hydroxylated monoclinic ZrO2(-111), with 4.5 bridging OH per nm², reaction C4H10O3P* + H2 → BuPO3H2 + H* at a full inhibitor layer of butylphosphonic acid (bound by BuPO3H2 + OH* → PC4H10O3* + H2O; 4.5 per nm²), 1.33 nm² cell, gas at 10 Pa by transition-state theory on r2SCAN+rVV10 (remark: this method missed its lab check on layers' densities and losses; an unconfirmed saddle; other bonds change too; the reference surface relaxed to a lower form; the saddle may be that of another motion; with estimated vibrations) → log10 of the site-normalised net rate (s⁻¹) at 150 °C, parallel reactions not considered -31.1, log10 of the site-normalised net rate (s⁻¹) at 250 °C, parallel reactions not considered -24.4, log10 of the site-normalised net rate (s⁻¹) at 350 °C, parallel reactions not considered -20.0, log10 of the site-normalised net rate (s⁻¹) at 450 °C, parallel reactions not considered -16.8
clean TiN (100) facet, reaction [C2H3O2]* + Mo(PhEt)2 → [C2H3O2]Mo(PhEt)* + PhEt (Mo(PhEt)2 = bis(ethylbenzene)molybdenum) at a full inhibitor layer of acetic acid (bound by AcOH → C2H3O2* + ½ H2; 5.6 per nm²), less one molecule per cell,, 1.78 nm² cell, gas at 10 Pa by transition-state theory on rev-vdW-DF2//r2SCAN+rVV10 (remark: not checked against measurements; from a constrained structure, not a true saddle; with estimated vibrations) → log10 of the site-normalised net rate (s⁻¹) at 150 °C, parallel reactions not considered -32.4, log10 of the site-normalised net rate (s⁻¹) at 250 °C, parallel reactions not considered -26.5, log10 of the site-normalised net rate (s⁻¹) at 350 °C, parallel reactions not considered -22.5
amorphous SiO$_2$ film surface with an areal OH density of 4.1/nm², reaction O-H* + MoO2Cl2 → O-MoO2Cl* + HCl at a full inhibitor layer of acetylacetone (enol) (bound by Hacac → C5H7O2* + H*; 0.7 per nm²), 1.45 nm² cell, gas at 10 Pa by transition-state theory on ωB97M-V//r2SCAN+rVV10 (remark: not checked against measurements; one patch of a glass that a learned potential made; the slab has a lower form; with estimated vibrations) → log10 of the site-normalised net rate (s⁻¹) at 250 °C, parallel reactions not considered 0.9, log10 of the site-normalised net rate (s⁻¹) at 400 °C, parallel reactions not considered 0.7, log10 of the site-normalised net rate (s⁻¹) at 550 °C, parallel reactions not considered 0.5
bare Ru(0001), reaction [C4H9S]* + Ru(cymene)(chd) → [C4H9S]Ru(cymene)* + chd (Ru(cymene)(chd) = (1,3-cyclohexadiene)(p-cymene)ruthenium) at a full inhibitor layer of butanethiol (bound by BuSH → C4H9S* + ½ H2; 5.7 per nm²), less one molecule per cell,, 1.57 nm² cell, gas at 10 Pa by transition-state theory on optB88-vdW//r2SCAN+rVV10 (remark: not checked against measurements; from a constrained structure, not a true saddle; its electronic state is in doubt; the final products' energy is unknown; with estimated vibrations) → log10 of the site-normalised net rate (s⁻¹) at 150 °C, parallel reactions not considered -47.6, log10 of the site-normalised net rate (s⁻¹) at 250 °C, parallel reactions not considered -39.1, log10 of the site-normalised net rate (s⁻¹) at 350 °C, parallel reactions not considered -33.2
clean Cu(111), reaction MeSO3H → CH3O3S* + H* (by C-H scission; MeSO3H = methanesulfonic acid), 0.88 nm² cell, gas at 10 Pa by transition-state theory on rev-vdW-DF2//r2SCAN+rVV10 (remark: this method missed its lab check on sticking probabilities; assumes that the H is carried off; with estimated vibrations) → log10 of the site-normalised net rate (s⁻¹) at 150 °C, parallel reactions not considered -10.6, log10 of the site-normalised net rate (s⁻¹) at 250 °C, parallel reactions not considered -8.5, log10 of the site-normalised net rate (s⁻¹) at 350 °C, parallel reactions not considered -7.1, log10 of the site-normalised net rate (s⁻¹) at 450 °C, parallel reactions not considered -6.1
bare W(110), reaction Mo(cht)(CO)3 → Mo(cht)(CO)3* (between the inhibitors; Mo(cht)(CO)3 = tricarbonyl(cycloheptatriene)molybdenum) at a full inhibitor layer of bis(dimethylamino)dimethylsilane (bound by SiMe2(NMe2)2 → SiC4H12N* + C2H6N*; 1.3 per nm²), 1.48 nm² cell, gas at 10 Pa by transition-state theory on r2SCAN+rVV10 (remark: not checked against measurements; from a constrained structure, not a true saddle; the inhibitors move aside, over an unknown barrier; the top may be a constrained point on the way into the layer; with estimated vibrations) → log10 of the site-normalised net rate (s⁻¹) at 150 °C, parallel reactions not considered -12.2, log10 of the site-normalised net rate (s⁻¹) at 250 °C, parallel reactions not considered -10.8, log10 of the site-normalised net rate (s⁻¹) at 350 °C, parallel reactions not considered -9.8
a-Si$_3$N$_4$ with 4.3 NH$_2$/nm² and 4.3 NH/nm², reaction N-H* + Mo(MeCp)(CO)2(NO) → N-Mo(CO)2(NO)* + MeCpH (Mo(MeCp)(CO)2(NO) = dicarbonyl(methylcyclopentadienyl)(nitrosyl)molybdenum) at a full inhibitor layer of acetic acid (bound by AcOH + NH2* → C2H3O2* + NH3; 4.3 per nm²), 1.16 nm² cell, gas at 10 Pa by transition-state theory on ωB97M-V//r2SCAN+rVV10 (remark: not checked against measurements; its edge-sharing tetrahedra may be unusually reactive; one patch of a glass that a learned potential made; the slab has a lower form; with estimated vibrations) → log10 of the site-normalised net rate (s⁻¹) at 150 °C, parallel reactions not considered -25.1, log10 of the site-normalised net rate (s⁻¹) at 250 °C, parallel reactions not considered -20.7, log10 of the site-normalised net rate (s⁻¹) at 350 °C, parallel reactions not considered -17.8
amorphous Al$_2$O$_3$ film surface with an areal OH density of 7.2/nm², reaction O-H* + Si2H6 → O-SiH2(SiH3)* + H2, 1.11 nm² cell, gas at 10 Pa by transition-state theory on optB88-vdW//r2SCAN+rVV10 (remark: r2SCAN+rVV10 missed its lab check on sticking probabilities; includes a surface proton's move; one patch of a glass that a learned potential made; the slab has a lower form; with estimated vibrations) → log10 of the site-normalised net rate (s⁻¹) at 150 °C, parallel reactions not considered -4.3, log10 of the site-normalised net rate (s⁻¹) at 250 °C, parallel reactions not considered -3.6, log10 of the site-normalised net rate (s⁻¹) at 350 °C, parallel reactions not considered -3.1, log10 of the site-normalised net rate (s⁻¹) at 450 °C, parallel reactions not considered -2.8
amorphous HfO$_2$ film surface with an areal OH density of 6.7/nm², reaction [C5H7O2]* + Hf(NMe2)4 → NMe2* + [C5H7O2]Hf(NMe2)3* (Hf(NMe2)4 = tetrakis(dimethylamido)hafnium) at a full inhibitor layer of acetylacetone (enol) (bound by Hacac + OH* → C5H7O2* + H2O; 3.3 per nm²), 1.19 nm² cell, gas at 10 Pa by transition-state theory on r2SCAN+rVV10 (remark: not checked against measurements; a product has no bond to the surface, and might desorb; from a constrained structure, not a true saddle; one patch of a glass that a learned potential made; with estimated vibrations) → log10 of the site-normalised net rate (s⁻¹) at 150 °C, parallel reactions not considered -22.0, log10 of the site-normalised net rate (s⁻¹) at 250 °C, parallel reactions not considered -19.0, log10 of the site-normalised net rate (s⁻¹) at 350 °C, parallel reactions not considered -17.5
bare Mo(110), reaction [C4H9S]* + Hf(NMe2)4 → NMe2* + [C4H9S]Hf(NMe2)3 (Hf(NMe2)4 = tetrakis(dimethylamido)hafnium) at a full inhibitor layer of butanethiol (bound by BuSH → C4H9S* + ½ H2; 5.9 per nm²), 1.54 nm² cell, gas at 10 Pa by transition-state theory on r2SCAN+rVV10 (remark: not checked against measurements; an inhibitor lifts off the surface, over an unknown barrier; from a constrained structure, not a true saddle; the final products' energy is unknown; with estimated vibrations) → log10 of the site-normalised net rate (s⁻¹) at 150 °C, parallel reactions not considered -78.1, log10 of the site-normalised net rate (s⁻¹) at 250 °C, parallel reactions not considered -64.4, log10 of the site-normalised net rate (s⁻¹) at 350 °C, parallel reactions not considered -55.0